Simulation summary

* TaB2 (P6/mmm), Pd migration by the interstitial mechanism: RPBE on r2SCAN geometries (remark: not checked against measurements) migration barrier (within the (001) plane) 4.19 eV, upper bound on the migration barrier (in all three dimensions) 4.21 eV, solution energy at the highest saddle (against bulk Pd) 10.53 eV, energy of the true interstitial above the lowest form, where it takes a host atom's site 4.03 eV, migration barrier as a true interstitial, never resting on a host atom's site 0.16 eV
* molybdenum monophosphide (MoP) (P6̄m2), Ir hopping between interstitial positions: r2SCAN (remark: not checked against measurements) migration barrier (in all three dimensions) 2.03 eV, solution energy at the highest saddle (against bulk Ir) 7.55 eV
* gold dialuminide (AuAl₂) (Fm3̄m), Sc diffusing by the vacancy mechanism, replacing aluminum, with an aluminum-site vacancy as its partner: RPBE on r2SCAN geometries (remark: not checked against measurements; activation energies built on it missed their lab check) migration barrier (in all three dimensions) 0.88 eV, top of the highest hop in which the guest moves (above the lowest guest-vacancy pair) 0.40 eV
* zinc-blende ZnS, Zn-vacancy-assisted migration of Zn-site Al, path: the lowest for long-range travel, charge -1: HSE06 (remark: not checked against measurements) migration barrier 1.55 eV, migration volume (positive if pressure raises the barrier) -5.7 Å³, slope of the migration barrier with tensile biaxial strain in the (001) plane (minimum over orientations) -23 meV/%, slope of the migration barrier with tensile biaxial strain in the (001) plane (maximum over orientations) 112 meV/%, slope of the migration barrier with tensile strain under uniaxial stress along [110] (minimum over orientations) -13 meV/%, slope of the migration barrier with tensile strain under uniaxial stress along [110] (maximum over orientations) 65 meV/%